With r2SCAN+SOC, we obtain for a neutral Ta vacancy in TaZr3C2N2 (space group #166) (simulation box of 32 atoms) a mean density of states in a window of roughly ±0.4 eV centred on EF of 0.239 states/eV per atom.

With OFR2, we obtain for the (100) surface of ZrNbNO3 (space group P21) (5.0 Å film) (remark: doubtful: it includes the strain energy of another functional's geometry) a surface energy σ of 1.23 J m⁻².

Calculations on Pb6S5Te (space group C2/m) with HLE16 yield a calculated electronic band gap of 1.56 eV.

With r2SCAN+rVV10, we obtain for a B atom occupying a C lattice site (next to 3 Si and 1 Ti) in Ti2NbSi2C5 (space group #156) (substitution level 1/15) a mean density of states in a window of roughly ±0.4 eV centred on EF of 0.264 states/eV per atom.